Computed values

crystal; system; theory; net restoring force F acting on the recoiling SiH₃ at 195.81 fs [eV/Å]; net restoring force F acting on the recoiling SiH₃ at 241.3 fs [eV/Å]; net restoring force F acting on the recoiling SiH₃ at 280.9 fs [eV/Å]
(100)-oriented Si (2×1 reconstruction, starting termination of one H per dimer atom, subsequent HCl uptake of 5.1 nm⁻²); recoil ejection of SiH3 from the surface, one run with SiH₃ recoiling as a unit at an initial 4.047 eV along the outward normal, bound to the surface by 1 Si–Si bond, its Si starting 2.39 Å below the uppermost atom, 1.18 nm² supercell at 0 K; r²SCAN molecular dynamics; -0.05; -0.09; -0.01